Calculated properties

- W4Se7Te in P3m1, +3% biaxial strain in the (0001) plane: PBE+D3(BJ) out-of-plane strain normal to (0001) -1.129 %
- SrAu2 in P6/mmm, hexagonal, under biaxial strain of -0.5% in the (0001) plane: DFT (PBE) out-of-plane strain normal to (0001) 0.602 %
- HfN in P63/mmc, hexagonal, under biaxial strain of -3% in the (0001) plane: DFT (PBEsol) out-of-plane strain normal to (0001) 1.664 %
- MgCo6Si4Ge2 in P3m1, trigonal, under biaxial strain of -1% in the (0001) plane: DFT (PBEsol) out-of-plane strain normal to (0001) 0.426 %
- MgZnO2 in R3m, rhombohedral, under biaxial strain of +0.8% in the (0001) plane: DFT (PBEsol) out-of-plane strain normal to (0001) -0.598 %
- Zn2SSe in P3m1, +3% biaxial strain in the (0001) plane: DFT (PBEsol) out-of-plane strain normal to (0001) -1.859 %
- InGaO3 in R32, -1% biaxial strain in the (0001) plane: DFT (PBEsol) out-of-plane strain normal to (0001) 0.957 %
- Cu2Ti3TeP6O24 in R3, rhombohedral, under biaxial strain of -1.5% in the (0001) plane: DFT (r2SCAN) out-of-plane strain normal to (0001) 1.552 %
- Bi2RuFeO6 in R3, rhombohedral, under biaxial strain of -2.4% in the (0001) plane: DFT (PBEsol) out-of-plane strain normal to (0001) 4.754 %
- Ga2NP in P3m1, -2.4% biaxial strain in the (0001) plane: DFT (PBEsol) out-of-plane strain normal to (0001) 1.151 %
- SnSiGe2 in P63mc, hexagonal, under biaxial strain of +0.8% in the (0001) plane: DFT (PBEsol) out-of-plane strain normal to (0001) -0.313 %
- α-Ta2C in P-3m1, -2.4% biaxial strain in the (0001) plane: DFT (PBEsol) out-of-plane strain normal to (0001) 1.440 %